{"formula": "ZrV6Sn6", "sg": "P6/mmm", "xc": "r²SCAN", "states at the Fermi level [per eV per atom]": 0.41}
{"formula": "rhombohedral CoGa4Ir2Sc", "sg": "R-3m", "xc": "r²SCAN", "states at the Fermi level [per eV per atom]": 0.48}
{"formula": "tetragonal HfIr2Nb", "sg": "P4/mmm", "xc": "r²SCAN", "states at the Fermi level [per eV per atom]": 0.75}
{"formula": "tetragonal B4Fe4Sc", "sg": "P42/n", "xc": "r²SCAN", "states at the Fermi level [per eV per atom]": 0.38}